DFT results

## ordered Cd0.4Zn0.6S0.2Se0.8 [C2], neutral selenium-site vacancy (next to 1 Cd and 3 Zn), 40-atom host supercell, chemical potentials taken from the elemental phases
r2SCAN+D3(BJ) results
formation energy: 3.54 eV

## Ca2Pd3Sb4 [I4/mmm], neutral Ca vacancy (12-fold site), 36-atom cell, from the pure elements
r²SCAN results
formation energy: 3.42 eV

## LuCrO4 [I41/amd], neutral Cr vacancy, 36-atom cell, from the pure elements
HSE results
remark: doubtful: it includes the strain energy of another functional's geometry
formation energy: 12.52 eV

## RuYKH6 [F-43m], neutral yttrium antisite on the ruthenium site, 72-atom host supercell, chemical potentials taken from the elemental phases
vdW-DF2 results
remark: doubtful: it includes the strain energy of another functional's geometry
formation energy: 2.44 eV

## NbTaN [P-3m1], neutral niobium self-interstitial, 24-atom host supercell, chemical potentials taken from the elemental phases
PET-MAD-S 1.6 (machine-learned potential) results
formation energy: 8.48 eV

## stillwellite-type BaBAsO5, neutral boron self-interstitial, 24-atom host supercell, chemical potentials taken from the elemental phases
GGA-PBEsol results
formation energy: -0.08 eV

## InGa3Se4Te2 [Cm], neutral Te vacancy (next to 1 Ga and 2 In), 30-atom cell, from the pure elements
r2SCAN+D4 results
formation energy: 1.70 eV

## Hf8C5N3 [R-3m], neutral C vacancy (site 2 of 3), 32-atom cell, from the pure elements
MACE-MPA-0 (machine-learned potential) results
formation energy: 2.12 eV